Simulation summary

Within HSE06 ΔSCF on r2SCAN+rVV10 geometries, a Cl atom (bonded to Ta, and to Hf of the surface; Cl-Ta 2.41 Å, Cl-surface Hf 2.79 Å) of intact adsorbed TaCl5 on bare monoclinic HfO2(001) (coverage 0.95 per nm²) (remark: its lab check passed, but had no case like this; the surface is metastable, as it has a lower form; at best metastable, as a reacted form is lower) is found to have an E$_B$(Cl 2p3/2) (adsorbate-free surface E$_{vac}$ = 0, calibrated to one experimental line) of 205.30 eV.

A Cl atom (in Cl3Zr; bonded to Zr) of the adsorbed product of the step O-H* + ZrCl4 → O-ZrCl3* + HCl on hydroxylated hexagonal La$_2$O$_3$(0001) with a surface OH concentration of 10.0 × 10¹⁴ cm⁻² (0.83 nm⁻² coverage) was studied in HSE06 ΔSCF on r2SCAN+rVV10 geometries (remark: its lab check passed, but had no case like this; one of several forms of this termination; the surface is metastable, as it has a lower form; the product may have lower forms; a little less sure, as it converged slowly), where its E$_B$(Cl 2p3/2) (adsorbate-free surface E$_{vac}$ = 0, calibrated to one experimental line) equals 201.93 eV.

A Cl atom (bonded to Zr, and to Al of the surface; one of 2 alike) of intact adsorbed ZrCl4 on bare a-Al$_2$O$_3$ (0.90 nm⁻² coverage) was studied in PBEsol ΔSCF on r2SCAN+rVV10 geometries (remark: its lab check passed, but had no case like this; one small patch, and a learned potential made the glass; at best metastable, as a reacted form is lower), where its E$_B$(Cl 2p3/2) (adsorbate-free surface E$_{vac}$ = 0, calibrated to one experimental line) equals 205.34 eV.

A Cl atom (in C6H18ClGaSbSi2; bonded to Ga; accepting an H bond from O) of the adsorbed product of the step O-GaCl2* + Sb(SiMe3)3 → O-GaCl(Sb(SiMe3)2)* + SiMe3Cl (earlier: GaCl3 monomer binds at O-H and loses Cl as HCl) on α-cristobalite SiO2(101) with 4.9 single silanols per nm² (coverage 0.61 per nm²) was studied in r2SCAN ΔSCF on r2SCAN+rVV10 geometries (remark: its lab check passed, but had no case like this; the product may have lower forms; less sure, as electrons probably drifted into a level that the hole pulls down), where its E$_B$(Cl 2p3/2) (adsorbate-free surface E$_{vac}$ = 0, calibrated to one experimental line) equals 204.54 eV.

A Cl atom (in BCl2; bonded to B; one of 2 alike) of reacted BCl3 (split into BCl2HO (with OH from the slab, with no bond to the surface) and Cl (on Ge)) on OH/H-terminated Ge(100)-(2×1) (one of each per dimer, all OH on the same side of the dimer row) (0.78 nm⁻² coverage) was studied in PBEsol ΔSCF on r2SCAN+rVV10 geometries (remark: its lab check passed, but had no case like this; other products may be lower), where its E$_B$(Cl 2p3/2) (adsorbate-free surface E$_{vac}$ = 0, calibrated to one experimental line) equals 204.53 eV.

A Cl atom (bonded to Al, and to Si of the surface) of intact adsorbed AlCl3 on pristine Si$_{0.5}$Ge$_{0.5}$(100) with buckled dimers in a p(2×2) arrangement (0.82 nm⁻² coverage) was studied in PBEsol ΔSCF on r2SCAN+rVV10 geometries (remark: its lab check passed, but had no case like this; one random arrangement of the alloy), where its E$_B$(Cl 2p3/2) (adsorbate-free surface E$_{vac}$ = 0, calibrated to one experimental line) equals 204.52 eV.

A Cl atom (bonded to 3 Ta of the surface; one of 3 alike) of reacted SiCl4 (split into ClSi (on Ta) and 3 × Cl (on Ta)) on bare Ta(110) (coverage 0.81 per nm²) was studied in RPBE ΔSCF on r2SCAN+rVV10 geometries (remark: its lab check passed, but had no case like this; other products may be lower), where its BE(Cl 2p3/2) relative to the Fermi edge with single-line experimental calibration equals 199.67 eV.

A Cl atom (bonded to 3 Pd of the surface) of reacted ClF3 (split into Cl (on Pd) and 3 × F (on Pd)) on adsorbate-free Pd(111) (0.95 nm⁻² coverage) was studied in RPBE ΔSCF on r2SCAN+rVV10 geometries (remark: its lab check passed, but had no case like this; other products may be lower), where its BE(Cl 2p3/2) relative to the Fermi edge with single-line experimental calibration equals 198.11 eV.